DFT results

Calculations on C3H9Br2N (P21/c) with r²SCAN+rVV10 yield a G-modulus of 5.3 GPa, a modulus of elasticity of 13.9 GPa, a Poisson's ratio σ of 0.32, a crystal density of 2.21 g/cm³, a hydrostatic bulk modulus of 12.8 GPa and a universal elastic anisotropy index of 0.49.
Calculations on Cr2Y2O7 (I41/a) with r²SCAN+U yield a G-modulus of 99.3 GPa, a modulus of elasticity of 257 GPa, a Poisson's ratio σ of 0.29, a crystal density of 5.32 g/cm³, a hydrostatic bulk modulus of 209 GPa and a universal elastic anisotropy index of 0.07.
With r2SCAN, we obtain for Ca6RhGa2 (P-62m) a G-modulus of 18.2 GPa, a modulus of elasticity of 46.7 GPa, a Poisson's ratio σ of 0.28, a crystal density of 3.17 g/cm³, a hydrostatic bulk modulus of 35.4 GPa and a universal elastic anisotropy index of 0.38.
Calculations on Nb3Zr (Immm) with r2SCAN yield a G-modulus of 30.8 GPa, a modulus of elasticity of 86.3 GPa, a Poisson's ratio σ of 0.40, a crystal density of 8.02 g/cm³, a hydrostatic bulk modulus of 144 GPa and a universal elastic anisotropy index of 1.2. As measured, Nb0.75Zr0.25 (alloy, Im-3m) has a Young's modulus of 84.8 GPa (polycrystal, 300 K, 0.25 mm wire).
Calculations on In2Pd9Y (P4/mmm) with r2SCAN yield a G-modulus of 44.2 GPa, a modulus of elasticity of 121 GPa, a Poisson's ratio σ of 0.37, a crystal density of 10.8 g/cm³, a hydrostatic bulk modulus of 151 GPa and a universal elastic anisotropy index of 1.9.
With r2SCAN, we obtain for Ag6YSi2 (P4/mmm) a G-modulus of 35.6 GPa, a modulus of elasticity of 95.7 GPa, a Poisson's ratio σ of 0.35, a crystal density of 8.16 g/cm³, a hydrostatic bulk modulus of 103 GPa and a universal elastic anisotropy index of 0.60.
With r2SCAN, we obtain for Zn2TaTi (P4/mmm) a G-modulus of 78.1 GPa, a modulus of elasticity of 198 GPa, a Poisson's ratio σ of 0.27, a crystal density of 9.61 g/cm³, a hydrostatic bulk modulus of 142 GPa and a universal elastic anisotropy index of 1.2.
With r2SCAN, we obtain for Sn4Cu3CaO12 (Im-3) a G-modulus of 95.6 GPa, a modulus of elasticity of 248 GPa, a Poisson's ratio σ of 0.29, a crystal density of 6.62 g/cm³, a hydrostatic bulk modulus of 201 GPa and a universal elastic anisotropy index of 0.10.
Calculations on Bi2NiBa (Cmcm) with r²SCAN+rVV10 yield a G-modulus of 24.3 GPa, a modulus of elasticity of 63.6 GPa, a Poisson's ratio σ of 0.31, a crystal density of 8.98 g/cm³, a hydrostatic bulk modulus of 54.8 GPa and a universal elastic anisotropy index of 0.13.
Calculations on Sr2FeC2N2 (Ibam) with r2SCAN yield a G-modulus of 48.5 GPa, a modulus of elasticity of 126 GPa, a Poisson's ratio σ of 0.30, a crystal density of 4.70 g/cm³, a hydrostatic bulk modulus of 98.5 GPa and a universal elastic anisotropy index of 1.5.
Calculations on Sn6Au4K (Fddd) with r2SCAN yield a G-modulus of 24.4 GPa, a modulus of elasticity of 64.9 GPa, a Poisson's ratio σ of 0.33, a crystal density of 9.41 g/cm³, a hydrostatic bulk modulus of 63.5 GPa and a universal elastic anisotropy index of 0.30.
Calculations on SrNaBO3 (P21/c) with r2SCAN yield a G-modulus of 40.3 GPa, a modulus of elasticity of 104 GPa, a Poisson's ratio σ of 0.29, a crystal density of 3.86 g/cm³, a hydrostatic bulk modulus of 78.8 GPa and a universal elastic anisotropy index of 1.0. As measured, it has a density of 3.824 g/cm³ (X-ray density, powder X-ray diffraction).
With r2SCAN, we obtain for Ga2Pd5Y (I4/mmm) a G-modulus of 58.2 GPa, a modulus of elasticity of 154 GPa, a Poisson's ratio σ of 0.32, a crystal density of 9.96 g/cm³, a hydrostatic bulk modulus of 146 GPa and a universal elastic anisotropy index of 0.25.
With r2SCAN, we obtain for Ga6YLa (P-6m2) a G-modulus of 44.3 GPa, a modulus of elasticity of 111 GPa, a Poisson's ratio σ of 0.25, a crystal density of 6.56 g/cm³, a hydrostatic bulk modulus of 72.6 GPa and a universal elastic anisotropy index of 0.35.
Calculations on In2Cu2PtNiZr2 (P-4m2) with r2SCAN yield a G-modulus of 49.7 GPa, a modulus of elasticity of 134 GPa, a Poisson's ratio σ of 0.35, a crystal density of 9.96 g/cm³, a hydrostatic bulk modulus of 148 GPa and a universal elastic anisotropy index of 1.7.
Calculations on SnAgCa (P-6m2) with r2SCAN yield a G-modulus of 32.8 GPa, a modulus of elasticity of 81.6 GPa, a Poisson's ratio σ of 0.24, a crystal density of 6.01 g/cm³, a hydrostatic bulk modulus of 48.6 GPa and a universal elastic anisotropy index of 0.66.